Computed values

Crystal, Symmetry, System, Method, Remark, Result
GaAl3P4, P-43m, "Mn on Ga's site, an ordered alloy", DFT-HSE06, -, "shortest Mn–P bond length, q = +1 2.39 Å; off-center displacement of Mn (charge state +1) 0.03 Å; shortest Mn–P bond length, q = 0 2.41 Å; off-center displacement of Mn (charge state 0) 0.00 Å; shortest Mn–P bond length, q = -1 2.44 Å; off-center displacement of Mn (charge state -1) 0.00 Å"
Co(acac)2-based thermal ALD of cobalt on cobalt (0001) with HCOOH as the reactant gas, -, "doses: 10 Pa for 2 s then 100 Pa for 10 s, with 5 s purges, acac: acetylacetonate", a mean-field microkinetic model on optB88-vdW//rev-vdW-DF2 (worse than guessing on published processes), "this model missed its lab check; the model has no sink for the precursor's carbon, so any that stays limits growth; saturation is unsure, as dense layers rebuild the surface; self-limited growth", net Co gain per ALD cycle at a substrate temperature of 300 °C 2.2 atoms/nm²; net Co gain per ALD cycle at a substrate temperature of 400 °C 2.4 atoms/nm²
TiAlN2, I41/amd, "P trapped at a vacancy of N, P next to 3 Al and 3 Ti", DFT-r2SCAN, "not checked against measurements; the small cell strains the interstitial, raising its energy", binding energy of interstitial phosphorus to the vacancy excluding ZPE (positive for attraction) 6.36 eV; ZPE-corrected binding energy of interstitial phosphorus to the vacancy (positive for attraction) 6.36 eV
B_Si at the coincidence-site interface between C54 TiSi2(001) and TiN(111) terminated by N, -, "1.38 nm² per solute atom, 7:19 coincidence of surface unit cells, 4.2° in-plane rotation, strain in TiN of -3.1% and -3.6%, a-axis shortest and c-axis longest", RPBE, "the same calculation in r2SCAN missed its lab check; an idealized interface, with no sites tried inside the TiN; may depend strongly on the coverage; the host has moments that may be an artifact; the conductor would break within itself first; the fracture surfaces are metastable", "change in Griffith work of interfacial separation per solute atom (Rice-Wang, negative if embrittling), solute on the TiSi2 fracture surface -0.02 eV"
planar-constrained hexagonal h-AlN with 25% of the cations replaced by Be and 25% by Si, -, "stress-free, Al24Be12Si12N48 SQS supercell, one configuration", HSE06 on r2SCAN+rVV10 geometries, not checked against measurements, energy relative to the wurtzite phase 361.1 meV per formula unit
amorphous 1:2:1 indium-gallium-zinc oxide, -, "O atom (neighbours Ga at 1.86 Å (which has 3 O), Ga at 1.99 Å (6 O), In at 2.11 Å (6 O), In at 2.57 Å (5 O); 2.87 Å from the defect) at an O vacancy with one H 2.0 Å away (charge 0; as H on metal; the missing O was bonded to 2 Ga and 1 Zn; the metals nearest to the vacant site are Ga at 1.6 Å, Zn at 2.1 Å, Ga at 2.3 Å, Ga at 3.1 Å and Zn at 3.1 Å)", LAK on r2SCAN geometries, not checked against measurements; a learned potential made the glass; this form is never the stable one in HSE06, ¹⁷O a_iso -41.8 MHz; smallest-magnitude principal value of the ¹⁷O hyperfine tensor -30.2 MHz; intermediate-magnitude principal component of the oxygen-17 hyperfine interaction -30.8 MHz; principal value of A(¹⁷O) with the largest magnitude -64.4 MHz
wurtzite aluminum nitride, "P6_3mc, no. 186", "Zn(Al)–V(Al), charge 0, spin 1, about Cs symmetry, nucleus: N with 2 Al at 1.85 Å and 1 Zn at 1.98 Å, 3.51 Å from the atom with the most spin", DFT-HSE06, the ground state is unsure; may be spin-contaminated, N_p↑ − N_p↓ in the atom's PAW sphere -0.485 electrons
Al(N(CH3)2)2(EtCp) adsorbed on Al-terminated NiAl(100), -, -, RPBE//rev-vdW-DF2, "the same calculation in rev-vdW-DF2 missed its lab check; an adsorbate's ring lies on the surface, and has nearly left its metal; some starts fell apart, so it may be short-lived", "surface binding energy of the adsorbate, E_b (negative if bound) -1.73 eV; formation energy (reference phases: Al(s), CH4(g), NH3(g), H2(g)) 10.75 eV"
fluorinated monoclinic ZrO2(-111) (F: 18.0 nm⁻²), -, "etch step *ZrF4 + HCl(g) → *ZrF4-Cl + H (on 1 O), where Cl is shared with Zr (HCl splitting its H-Cl bond), one Zr whose initial neighbour distances are O 1.97, O 1.99, O 2.24, F 2.02, F 2.07, F 2.16, F 2.36 Å, in a 1.33 nm² cell", rev-vdW-DF2//r2SCAN+rVV10, "not checked against measurements; the surface is metastable, as it has a lower form", reactant adsorption energy (negative if bound) -0.33 eV
fluorinated (-111)-oriented surface of monoclinic-phase HfO2 with fluorine at 18.3 atoms per square nanometre, -, "recoil ejection of HfF from the surface, kick along the outward surface normal applied to HfF as a unit, bridging ligands included, 3 Hf-O, 3 Hf-F and 1 F-Hf surface bonds, Hf 2.23 Å beneath the topmost atom, 1.31 nm² supercell, T = 0 K", DFT-r2SCAN, -, mean partial charge from Bader analysis on the fluorine attached to it before momentum transfer -0.76 e; mean partial charge from Bader analysis on the hafnium attached to it before momentum transfer 2.74 e; mean partial charge from Bader analysis on the oxygen attached to it before momentum transfer -1.27 e
SiF2I2* scission to SiF2I* + I* on Si-terminated ZrSi2 (021) (axis convention c < a < b), -, -, rev-vdW-DF2, the saddle has no imaginary mode on a rigid slab; the saddle is mainly another motion than the bond's breaking, length of the breaking Si-I bond in the transition state 2.56 Å; transition-state net Bader charge of the adsorbate -0.13 e; zero-point energy contribution to the forward activation barrier -0.01 eV
a-In-Ga-O (cation ratio In:Ga = 3:1), -, "O atom (bonded to 2 In and 1 Ga; 3.00 Å from the defect) at an O vacancy with one H 2.3 Å away (charge -1; as H on metal; the missing O was bonded to 4 In; the metals nearest to the vacant site are Ga at 1.6 Å, In at 2.2 Å, In at 2.3 Å, In at 2.6 Å and In at 3.7 Å)", LAK on r2SCAN geometries, "such values missed their lab check; a learned potential made the glass; it may ionize in a larger cell; metals trap two of the electrons, and in HSE06 such forms are almost never as stable as charge +1", ¹⁷O C_Q 3.56 MHz
gaseous GeCl2(C2H4), -, name: dichloro(ethylene)germanium, binary-encounter-Bethe (BEB) theory on G0W0 levels//ωB97X-D3(BJ), this method missed its lab check, peak electron-impact TICS 16.4 Å²
ruthenium metal, "P6_3/mmc, no. 194", "decohesion at a (0001) layer of tantalum atoms substituting for ruthenium, tantalum sheet concentration 15.79/nm², equivalent to 1 in each primitive planar cell, neutral supercell, split at an interlayer distance of 2.13 Å", PBEsol on rescaled r2SCAN geometries, the same calculation in r2SCAN missed its lab check; may be of another magnetic state, "change in relaxed work of separation per Ta atom (bulk-to-surface segregation energy, negative if embrittling) -0.01 eV; relaxed (W_sep − W_sep,pure)/W_sep,pure -0.5 %"
a-Ga-Zn-O (cation ratio Ga:Zn = 2:1), -, "Ga atom (neighbours O at 1.80, 1.84, 1.87 and 1.88 Å; nearest metal Ga at 2.93 Å; 2.28 Å from the defect) at interstitial H (charge +1; as a hydroxyl; nearest metals Ga at 2.3 Å, Ga at 2.4 Å, Ga at 2.6 Å, Ga at 3.3 Å and Ga at 3.3 Å)", HSE06 ΔSCF on r2SCAN geometries, "not checked against measurements; a learned potential made the glass; without the cell's charged background, about 0.2 eV higher per unit of positive charge", Ga 2p core-level binding energy shift relative to the Ga average in the defect-free film 0.09 eV
polar orthorhombic (Pca21) Hf0.5Zr0.5O2 with Ca on 6.25% of the cation sites and compensating vacancies on 3.12% of the O sites, -, "clamped to the polar phase's (111) plane at -2% biaxial strain, in its own lowest orientation, one quasi-random Hf15Zr15Ca2O62 cell", r2SCAN+rVV10, not checked against measurements, ΔE relative to the polar Pca2_1 film 0.0 meV per formula unit
"hydroxylated wurtzite ZnO(10-10) bearing terminal OH, bridging OH and H2O at 3.0, 3.0 and 3.0 per nm² respectively", -, "Mg atom (in C5H5Mg; bonded to 5 C, and to 3 O of the surface) of the adsorbed product of the step O-H* + MgCp2 → O-Mg(C5H5)* + CpH, adsorbed at an areal density of 0.75/nm²", r2SCAN ΔSCF on r2SCAN+rVV10 geometries, not checked against measurements; the product may have lower forms, core-level Mg 2p3/2 binding-energy shift relative to Mg bonded to 10 C in gaseous MgCp2 -1.85 eV; initial-state part of the Mg 2p3/2 shift (relative to Mg bonded to 10 C in gaseous MgCp2) -1.06 eV; final-state (screening) part of the Mg 2p3/2 shift (relative to Mg bonded to 10 C in gaseous MgCp2) -0.79 eV
ordered Ga0.875Al0.125As, "F-43m, no. 216", "Fe(Al) defect, chemically ordered alloy", DFT-HSE06, -, "shortest Fe–As bond length, q = 0 2.43 Å; off-center displacement of Fe (charge state 0) 0.02 Å; shortest Fe–As bond length, q = -1 2.45 Å; off-center displacement of Fe (charge state -1) 0.02 Å"
"InMe3 adsorbed on bare tetragonal W2N(001), of the β-Mo2N type", -, "coverage 0.68 per nm², reacted: split into InCH3 (on W) and 2 × CH3 (on W), 2 In-C bonds opened", r2SCAN+rVV10, "the surface is metastable, as it has a lower form", non-local van der Waals contribution to the adsorption energy -0.64 eV
adsorbed SiH2I2 → adsorbed SiHI2 + adsorbed H on Co/Si-terminated CoSi(100) bearing 3.2 Me-amd ligands per nm², -, "1.56 nm² cell, Me-amd: N,N'-dimethylacetamidinate", harmonic transition-state theory on rev-vdW-DF2, "this method missed its lab check on clean surfaces' barriers; the layer rearranges into a lower form than its reference; the layer has a lower arrangement that the search missed; the barrier may be too low, as DFT didn't follow the whole path", "300 °C reverse rate constant per site at unit coverages, log10(k/s⁻¹) 0.5"
N on C's site with added H near the interface of nitrided SiO2 on the polar faces of 4H-SiC, -, "6.4 Å from interface 1 into the 4H-SiC, Si-face (0001) 4H-SiC in contact with nitrided SiO2", HISS, one site in one model; not checked against measurements, "H binding energy E_b (free-atom reference, positive if bound, E_F at 4H-SiC midgap) 0.33 eV; E_bind(H) (isolated-atom reference, exothermic positive, E_F = E_CBM of 4H-SiC) 2.17 eV"
trimolybdenum silicide, "Pm-3n, no. 223", argon hopping between interstitial positions, PBEsol + harmonic transition-state theory on rescaled r2SCAN geometries and vibrations, "not checked against measurements; the small cell strains the interstitial, raising its energy; most of the impurity would be trapped at vacancies, so a measured diffusivity would be lower", log₁₀[D(100 °C)/(m² s⁻¹)] -12.3; log₁₀[D(400 °C)/(m² s⁻¹)] -9.8; log₁₀[D(800 °C)/(m² s⁻¹)] -8.6; activation energy for diffusion from the Arrhenius slope at 400 °C 0.42 eV; log₁₀[D₀/(m² s⁻¹)] at 400 °C -6.7
"wz-Al0.75Sc0.25N:Mg,Hf with 4.17% Mg and 4.17% Hf as percentages of all cation sites", -, "zero pressure, single Al32Sc12Hf2Mg2N48 SQS realization, uniform (no nucleation or domain walls) switching through the layered hexagonal structure", DFT (LDA), not checked against measurements, energy barrier for polarization reversal 53.7 meV per formula unit; end-point energy difference of the switching path (final minus initial) at fixed dopant arrangement 10.9 meV per formula unit; P_s along c (ΔP/2) 110.3 μC cm⁻²
Si0.5Ge0.5(100)(2×1) with one F per dimer atom, -, "etch step F2(g) → F (on a further Ge) + F (on its neighbour Si and the site's own Ge), with the surface's Si-Ge (the named bond) parted (the first reaction of F2 near the Ge-Si back bond of (*Si)2(*SiF)GeF), near the site: one Si atom starts bonded to Si at 2.35, Ge at 2.39, Ge at 2.40, Ge at 2.40 Å, 1.22 nm² cell", HSE06-D3(BJ)//r2SCAN+rVV10, r2SCAN+rVV10 missed its lab check on barriers; another bond may react more easily; one random arrangement of the alloy, "ΔE‡ relative to the adsorbed state 0.13 eV; transition-state energy vs. reactants at infinite separation 0.09 eV; barrier height for the reverse reaction 4.78 eV; effective barrier, defined as the largest rise from any state to a later state 0.13 eV"